With r²SCAN, we obtain for RbLiCdSe2 (space group #119) a mean electronic relative permittivity of 4.605, a long-wavelength refractive index (mean over directions) of 2.146 and a birefringence (extraordinary less ordinary index) of -0.150.
With PBEsol+D3(BJ), we obtain for Cu2Bi2O2SSe (space group #99) (remark: doubtful) a mean electronic relative permittivity of 13.59 and a long-wavelength refractive index (mean over directions) of 3.686.
Calculations on ordered Cd0.5Mg0.5S0.25Te0.5Se0.25 (space group #38) with PBEsol (remark: doubtful) yield a mean electronic relative permittivity of 6.422 and a long-wavelength refractive index (mean over directions) of 2.534.
With r²SCAN, we obtain for ordered CaInI1.5Cl1.5 (space group #8) a mean electronic relative permittivity of 4.053 and a long-wavelength refractive index (mean over directions) of 2.013.